Computed values

amorphous gallium zinc oxide with an atomic Ga:Zn ratio of 5:1, O atom (bonded to 2 Ga and 1 Zn; 3.49 Å from the defect) at interstitial H (charge -1; as a hydroxyl; nearest metals Zn at 2.5 Å, Ga at 2.5 Å, Ga at 2.6 Å, Ga at 2.6 Å and Ga at 2.8 Å)
functional: LAK on r²SCAN geometries
remark: such values missed their lab check; a learned potential made the glass; metals trap two of the electrons; the sign means little, as η is near 1
¹⁷O NMR quadrupolar coupling parameter C_Q: -4.63 MHz

amorphous In-Ga-Zn-O (In:Ga:Zn = 1:4:1), O atom (bonded to 1 In and 2 Ga at 1.87 to 2.10 Å), melt-quench model no. 8, without defects
functional: HSE06 on r²SCAN geometries
remark: such values missed their lab check; a learned potential made the glass
¹⁷O NMR quadrupolar coupling parameter C_Q: 3.54 MHz

amorphous indium zinc oxide with an atomic In:Zn ratio of 1:1, O atom (bonded to 2 In and 2 Zn; 3.79 Å from the defect) at an O vacancy with one H 3.4 Å away (charge -1; as H on metal; the missing O was bonded to 3 In and 1 Zn; the metals nearest to the vacant site are Zn at 1.6 Å, In at 1.9 Å, In at 1.9 Å, In at 2.8 Å and In at 3.4 Å)
functional: DFT (r2SCAN)
remark: such values missed their lab check; a learned potential made the glass; it may ionize in a larger cell; metals trap two of the electrons, and in HSE06 such forms are almost never as stable as charge +1
¹⁷O NMR quadrupolar coupling parameter C_Q: 4.71 MHz
asymmetry ηQ of the quadrupole coupling tensor: 0.41

amorphous gallium zinc oxide with an atomic Ga:Zn ratio of 1:1, O atom (bonded to 1 Ga and 3 Zn at 1.88 to 2.27 Å), melt-quench model no. 5, without defects
functional: HSE06 on r²SCAN geometries
remark: such values missed their lab check; a learned potential made the glass
¹⁷O NMR quadrupolar coupling parameter C_Q: -3.86 MHz

amorphous Ga2O3 (a-Ga2O3), O atom (bonded to 3 Ga; 3.44 Å from the defect) at an O vacancy (charge 0; the missing O was bonded to 3 Ga; nearest metals Ga at 1.6 Å, Ga at 1.7 Å, Ga at 1.8 Å, Ga at 3.2 Å and Ga at 3.4 Å)
functional: DFT (r2SCAN)
remark: such values missed their lab check; a learned potential made the glass
¹⁷O NMR quadrupolar coupling parameter C_Q: 4.74 MHz
asymmetry ηQ of the quadrupole coupling tensor: 0.19

amorphous indium zinc oxide with an atomic In:Zn ratio of 2:1, O atom (bonded to 4 In; 3.50 Å from the defect) at interstitial H (charge -1; as H on metal; nearest metals In at 1.9 Å, In at 2.0 Å, Zn at 2.5 Å, Zn at 2.8 Å and In at 3.0 Å)
functional: HSE06 on r²SCAN geometries
remark: such values missed their lab check; a learned potential made the glass; usually not the lowest form at this charge
¹⁷O NMR quadrupolar coupling parameter C_Q: 1.39 MHz

amorphous In-Ga-Zn-O (In:Ga:Zn = 3:2:1), O atom (bonded to 2 In and 2 Ga; to 1 In and 2 Ga without the defect; 2.37 Å from the defect) at interstitial H (charge -1; as H on metal; nearest metals Ga at 1.7 Å, Ga at 1.9 Å, Ga at 2.8 Å, Ga at 2.9 Å and In at 3.3 Å)
functional: DFT (r2SCAN)
remark: such values missed their lab check; a learned potential made the glass; usually not the lowest form at this charge
¹⁷O NMR quadrupolar coupling parameter C_Q: -2.75 MHz
asymmetry ηQ of the quadrupole coupling tensor: 0.33

amorphous In-Ga-Zn-O (In:Ga:Zn = 1:3:2), O atom (bonded to 1 In, 1 Ga and 1 Zn at 1.83 to 2.06 Å), melt-quench model no. 6, without defects
functional: DFT (r2SCAN)
remark: such values missed their lab check; a learned potential made the glass
¹⁷O NMR quadrupolar coupling parameter C_Q: 5.99 MHz
asymmetry ηQ of the quadrupole coupling tensor: 0.51

amorphous In-Ga-Zn-O (In:Ga:Zn = 4:1:1), O atom (bonded to 3 In; 2.71 Å from the defect) at interstitial H (charge -1; as H on metal; nearest metals Ga at 1.6 Å, In at 2.8 Å, In at 3.1 Å, In at 3.3 Å and Ga at 3.3 Å)
functional: DFT (r2SCAN)
remark: such values missed their lab check; a learned potential made the glass; usually not the lowest form at this charge
¹⁷O NMR quadrupolar coupling parameter C_Q: 5.79 MHz
asymmetry ηQ of the quadrupole coupling tensor: 0.88

amorphous In-Ga-Zn oxide (In:Ga:Zn = 3:1:1), O atom (bonded to 4 In at 2.18 to 2.26 Å), defect-free, quenched sample 7
functional: HSE06 on r²SCAN geometries
remark: such values missed their lab check; a learned potential made the glass; the sign means little, as η is near 1
¹⁷O NMR quadrupolar coupling parameter C_Q: 2.11 MHz

amorphous indium zinc oxide with an atomic In:Zn ratio of 1:5, O atom (bonded to 2 In and 2 Zn; 3.57 Å from the defect) at an O vacancy (charge 0; the missing O was bonded to 1 In and 3 Zn; nearest metals In at 2.1 Å, Zn at 2.2 Å, Zn at 2.5 Å, Zn at 2.7 Å and Zn at 3.1 Å)
functional: DFT (r2SCAN)
remark: such values missed their lab check; a learned potential made the glass; it may ionize in a larger cell
¹⁷O NMR quadrupolar coupling parameter C_Q: 2.59 MHz
asymmetry ηQ of the quadrupole coupling tensor: 0.28

amorphous indium gallium oxide with an atomic In:Ga ratio of 3:1, O atom (bonded to 2 In and 1 Ga at 1.82 to 2.23 Å), melt-quench model no. 8, without defects
functional: HSE06 on r²SCAN geometries
remark: such values missed their lab check; a learned potential made the glass
¹⁷O NMR quadrupolar coupling parameter C_Q: 5.54 MHz

amorphous In-Ga oxide (In:Ga = 1:1), O atom (bonded to 2 In and 1 Ga; 3.34 Å from the defect) (the lower in coupling of 2 such) at an O vacancy with one H 3.4 Å away (charge -1; as H on metal; the missing O was bonded to 3 In and 1 Ga; the metals nearest to the vacant site are In at 1.5 Å, In at 2.0 Å, Ga at 2.2 Å, In at 3.3 Å and Ga at 3.6 Å)
functional: HSE06 on r²SCAN geometries
remark: such values missed their lab check; a learned potential made the glass; metals trap two of the electrons, and in HSE06 such forms are almost never as stable as charge +1
¹⁷O NMR quadrupolar coupling parameter C_Q: -4.61 MHz

amorphous In-Ga-Zn-O (In:Ga:Zn = 5:1:3), O atom (bonded to 3 In; 2.68 Å from the defect) at an O vacancy (charge +2; the missing O was bonded to 2 In and 2 Zn; nearest metals In at 2.1 Å, Zn at 2.4 Å, In at 2.6 Å, Zn at 2.8 Å and Zn at 2.8 Å)
functional: LAK on r²SCAN geometries
remark: such values missed their lab check; a learned potential made the glass; includes a lasting rearrangement of the glass
¹⁷O NMR quadrupolar coupling parameter C_Q: 4.43 MHz

amorphous In-Ga-Zn-O (In:Ga:Zn = 2:1:1), O atom (bonded to 4 In; 3.28 Å from the defect) at interstitial H (charge -1; as a hydroxyl; nearest metals In at 2.4 Å, Ga at 2.5 Å, In at 2.8 Å, In at 2.8 Å and In at 3.2 Å)
functional: LAK on r²SCAN geometries
remark: such values missed their lab check; a learned potential made the glass; it may ionize in a larger cell; metals trap two of the electrons, and in HSE06 such forms are almost never as stable as charge +1; includes a lasting rearrangement of the glass
¹⁷O NMR quadrupolar coupling parameter C_Q: -2.82 MHz

amorphous indium gallium oxide with an atomic In:Ga ratio of 1:5, O atom (bonded to 3 Ga; 2.55 Å from the defect) at an O vacancy holding one H (charge -1; as H on metal; the missing O was bonded to 3 Ga; nearest metals Ga at 1.7 Å, Ga at 1.8 Å, Ga at 2.2 Å, In at 3.2 Å and Ga at 3.4 Å)
functional: DFT (r2SCAN)
remark: such values missed their lab check; a learned potential made the glass; metals trap two of the electrons, and in HSE06 such forms are almost never as stable as charge +1
¹⁷O NMR quadrupolar coupling parameter C_Q: 6.68 MHz
asymmetry ηQ of the quadrupole coupling tensor: 0.19

amorphous indium gallium oxide with an atomic In:Ga ratio of 2:1, O atom (bonded to 3 In and 1 Ga; 3.59 Å from the defect) at an O vacancy (charge +2; the missing O was bonded to 4 In; nearest metals In at 2.2 Å, In at 2.3 Å, In at 2.3 Å, In at 2.5 Å and In at 3.6 Å)
functional: DFT (r2SCAN)
remark: such values missed their lab check; a learned potential made the glass
¹⁷O NMR quadrupolar coupling parameter C_Q: 1.69 MHz
asymmetry ηQ of the quadrupole coupling tensor: 0.73

amorphous In-Ga-Zn-O (In:Ga:Zn = 10:1:1), O atom (bonded to 3 In and 1 Ga at 1.86 to 2.41 Å), melt-quench model no. 5, without defects
functional: HSE06 on r²SCAN geometries
remark: such values missed their lab check; a learned potential made the glass
¹⁷O NMR quadrupolar coupling parameter C_Q: 4.01 MHz

amorphous In-Ga-Zn-O (In:Ga:Zn = 1:3:6), O atom (of a hydroxyl; neighbours Zn at 2.01 Å (which has 4 O), Zn at 2.01 Å (4 O), Ga at 2.03 Å (5 O); H at 0.997 Å; 1.0 Å from the defect) at interstitial H (charge +1; as a hydroxyl; nearest metals Zn at 2.3 Å, Zn at 2.4 Å, Ga at 2.5 Å, Zn at 2.6 Å and Ga at 2.7 Å)
functional: LAK on r²SCAN geometries
remark: such values missed their lab check; a learned potential made the glass
¹⁷O NMR quadrupolar coupling parameter C_Q: -4.50 MHz
asymmetry ηQ of the quadrupole coupling tensor: 0.40

amorphous gallium zinc oxide with an atomic Ga:Zn ratio of 1:2, O atom (bonded to 1 Ga and 2 Zn; 3.27 Å from the defect) at an O vacancy holding one H (charge -1; as H on metal; the missing O was bonded to 3 Ga; nearest metals Ga at 1.5 Å, Ga at 1.9 Å, Ga at 2.0 Å, Zn at 2.5 Å and Zn at 3.4 Å)
functional: HSE06 on r²SCAN geometries
remark: such values missed their lab check; a learned potential made the glass; it may ionize in a larger cell; metals trap two of the electrons, and in HSE06 such forms are almost never as stable as charge +1
¹⁷O NMR quadrupolar coupling parameter C_Q: 4.79 MHz

amorphous gallium zinc oxide with an atomic Ga:Zn ratio of 1:5, O atom (bonded to 4 Zn; 3.00 Å from the defect) at interstitial H (charge -1; as H on metal; nearest metals Zn at 1.6 Å, Ga at 1.7 Å, Ga at 3.1 Å, Zn at 3.2 Å and Zn at 3.4 Å)
functional: DFT (r2SCAN)
remark: such values missed their lab check; a learned potential made the glass; usually not the lowest form at this charge; the sign means little, as η is near 1
¹⁷O NMR quadrupolar coupling parameter C_Q: 3.31 MHz
asymmetry ηQ of the quadrupole coupling tensor: 0.90

amorphous In-Ga-Zn-O (In:Ga:Zn = 2:1:3), O atom (bonded to 1 Ga and 3 Zn; 3.76 Å from the defect) at interstitial H (charge -1; as a hydroxyl; nearest metals Zn at 2.4 Å, Ga at 2.4 Å, In at 2.6 Å, In at 2.8 Å and Zn at 3.0 Å)
functional: LAK on r²SCAN geometries
remark: such values missed their lab check; a learned potential made the glass; metals trap two of the electrons, and in HSE06 such forms are almost never as stable as charge +1
¹⁷O NMR quadrupolar coupling parameter C_Q: 4.12 MHz

amorphous Ga-Zn oxide (Ga:Zn = 2:1), O atom (neighbours Ga at 1.83 Å (which has 4 O), Zn at 1.89 Å (3 O), Zn at 2.06 Å (4 O); 3.32 Å from the defect) at an O vacancy (charge 0; the missing O was bonded to 2 Ga and 1 Zn; nearest metals Ga at 1.2 Å, Ga at 1.5 Å, Zn at 2.7 Å, Ga at 3.5 Å and Zn at 3.6 Å)
functional: HSE06 on r²SCAN geometries
remark: such values missed their lab check; a learned potential made the glass; includes a lasting rearrangement of the glass
¹⁷O NMR quadrupolar coupling parameter C_Q: 5.49 MHz
asymmetry ηQ of the quadrupole coupling tensor: 0.63

amorphous In-Ga-Zn-O (In:Ga:Zn = 1:2:1), O atom (bonded to 1 In, 1 Ga and 1 Zn at 1.81 to 2.48 Å), melt-quench model no. 6, without defects
functional: DFT (r2SCAN)
remark: such values missed their lab check; a learned potential made the glass
¹⁷O NMR quadrupolar coupling parameter C_Q: -4.47 MHz
asymmetry ηQ of the quadrupole coupling tensor: 0.78

amorphous InGaZnO4 quenched at 270 K/ps, O atom (bonded to 1 In, 1 Ga and 1 Zn; to 2 In, 1 Ga and 1 Zn without the defect; 3.02 Å from the defect) at an O vacancy with one H 4.6 Å away (charge +1; as H on metal; the missing O was bonded to 1 In and 3 Zn; the metals nearest to the vacant site are Zn at 1.9 Å, Zn at 2.3 Å, In at 2.6 Å, Zn at 2.9 Å and Ga at 3.2 Å)
functional: DFT (r2SCAN)
remark: such values missed their lab check; a learned potential made the glass; includes a lasting rearrangement of the glass
¹⁷O NMR quadrupolar coupling parameter C_Q: 2.93 MHz
asymmetry ηQ of the quadrupole coupling tensor: 0.61

amorphous In-Ga-Zn-O (In:Ga:Zn = 2:3:1), O atom (bonded to 2 In and 1 Ga at 1.83 to 2.19 Å), melt-quench model no. 6, without defects
functional: DFT (r2SCAN)
remark: such values missed their lab check; a learned potential made the glass
¹⁷O NMR quadrupolar coupling parameter C_Q: 5.50 MHz
asymmetry ηQ of the quadrupole coupling tensor: 0.30

amorphous indium zinc oxide with an atomic In:Zn ratio of 5:1, O atom (bonded to 4 In; 2.45 Å from the defect) at an O vacancy (charge +2; the missing O was bonded to 3 In and 1 Zn; nearest metals Zn at 2.1 Å, In at 2.4 Å, In at 2.5 Å, In at 2.6 Å and In at 3.1 Å)
functional: LAK on r²SCAN geometries
remark: such values missed their lab check; a learned potential made the glass
¹⁷O NMR quadrupolar coupling parameter C_Q: -0.87 MHz

amorphous In-Ga-Zn-O (In:Ga:Zn = 2:1:2), O atom (bonded to 2 In, 1 Ga and 1 Zn at 2.06 to 2.17 Å), melt-quench model no. 7, without defects
functional: DFT (r2SCAN)
remark: such values missed their lab check; a learned potential made the glass
¹⁷O NMR quadrupolar coupling parameter C_Q: -3.02 MHz
asymmetry ηQ of the quadrupole coupling tensor: 0.32

amorphous indium zinc oxide with an atomic In:Zn ratio of 1:3, O atom (bonded to 4 Zn; 3.77 Å from the defect) at interstitial H (charge +1; as a hydroxyl; nearest metals Zn at 2.4 Å, Zn at 2.4 Å, Zn at 2.6 Å, Zn at 2.6 Å and In at 2.6 Å)
functional: HSE06 on r²SCAN geometries
remark: such values missed their lab check; a learned potential made the glass
¹⁷O NMR quadrupolar coupling parameter C_Q: -1.51 MHz

amorphous In2O3 (a-In2O3), O atom (bonded to 3 In at 2.12 to 2.21 Å), melt-quench model no. 5, without defects
functional: DFT (r2SCAN)
remark: such values missed their lab check; a learned potential made the glass
¹⁷O NMR quadrupolar coupling parameter C_Q: -2.95 MHz
asymmetry ηQ of the quadrupole coupling tensor: 0.86

amorphous indium gallium oxide with an atomic In:Ga ratio of 1:2, O atom (bonded to 1 In and 2 Ga at 1.85 to 2.10 Å) (the lower in coupling of 2 such), melt-quench model no. 8, without defects
functional: DFT (r2SCAN)
remark: such values missed their lab check; a learned potential made the glass
¹⁷O NMR quadrupolar coupling parameter C_Q: 4.53 MHz
asymmetry ηQ of the quadrupole coupling tensor: 0.78